Computed values

When monoclinic Zr2MoWO10 (Cm) is calculated with RPBE+U (remark: doubtful: it includes the strain energy of another functional's geometry), the ZrMoO5–ZrWO5 mixing energy (Pm endmembers as reference) is 0.903 meV/atom.